First-principles data

| Compound | Space group | Method | Heat of formation [eV per atom] |
|---|---|---|---|
| titanium tin sulfide Ti15SnS32 | R-3m, no. 166 | r²SCANh | -1.45 |
| Th6MnTl2 | P-62m | revTPSS | -0.10 |